Calculated properties

dissociative electron capture by gaseous CH2ClI to give CH2Cl⁻ and atomic iodine; ωB97M-V//ωB97X-D3(BJ) (remark: not checked against measurements); thermochemical threshold energy at 0 K: 1.36 eV
gas-phase ion-pair formation e⁻ + i-C3F7CN → i-C3F7⁺ + CN⁻ + e⁻, parent molecule: heptafluoroisobutyronitrile; PBE0-D3(BJ)//ωB97X-D3(BJ) (remark: not checked against measurements); thermochemical threshold energy at 0 K: 10.83 eV
gas-phase dissociative ionization e⁻ + BF3(OMe2) → BF2(OMe2) + F⁺ + 2 e⁻; ωB97M-V//ωB97X-D3(BJ) (remark: not checked against measurements); thermochemical threshold energy at 0 K: 24.92 eV
gas-phase dissociative ionization e⁻ + Si(SiMe3)F3 → SiF3⁺ + SiMe3 + 2 e⁻; PBE0-D3(BJ)//ωB97X-D3(BJ) (remark: not checked against measurements); thermochemical threshold energy at 0 K: 12.86 eV
the gas-phase dissociative ionization e⁻ + Cr(PF3)3 → Cr(PF3)2⁺ + PF3 + 2 e⁻; ωB97M-V//ωB97X-D3(BJ) (remark: not checked against measurements; a ground state's spin is unsure); thermochemical threshold energy at 0 K: 6.40 eV
process e⁻ + Fe(O2CH)2 → Fe(O2CH) + O2CH⁻ (dissociative attachment, gas phase); PBE0-D3(BJ)//ωB97X-D3(BJ) (remark: not checked against measurements; a ground state's spin is unsure); thermochemical threshold energy at 0 K: 1.43 eV
the gas-phase dissociative electron attachment e⁻ + GeCl2(OH) → GeCl2⁻ + OH; r²SCAN-D4//ωB97X-D3(BJ) (remark: not checked against measurements); thermochemical threshold energy at 0 K: 0.78 eV
the gas-phase dissociative electron attachment e⁻ + GaMe3(SMe2) → GaMe2(SMe2)⁻ (as loosely held pieces) + CH3; ωB97M-V//ωB97X-D3(BJ) (remark: not checked against measurements); thermochemical threshold energy at 0 K: 2.53 eV